Calculated properties

orthorhombic Ga1 Ti5 (Cmmm, No. 65) / HISS / θ<sub>D</sub> from the mean sound velocity: 457.8 K